hexagonal SrAgAs in P63/mmc, No. 194 | HSE06 with spin-orbit coupling | difference between the direct and fundamental band gaps (HSE06+SOC): 0.00 eV | spin–orbit lowering of the HSE06 gap Eg: 0.07 eV